{"compound": "monoclinic HfO2", "space_group": "P21/c", "system": "interstitial Ti", "method": "r2SCAN with HSE06 band edges", "remark": "a lower state may be missing; less sure for a partly filled d or f shell; the host's gap may be too narrow", "transition level above valence band (-1/-2) [eV]": 5.33, "transition level below conduction band (-1/-2) [eV]": 0.35}
{"compound": "3C-SiC", "space_group": "F-43m", "system": "tungsten incorporated on the silicon sublattice (WSi)", "method": "G0W0@r2SCAN + r2SCAN relaxation energies", "remark": "spin-orbit coupling matters here, and is left out; less sure for a partly filled d or f shell; not converged with the cell's size; not checked against measurements", "transition level above valence band (+2/+1) [eV]": 1.27}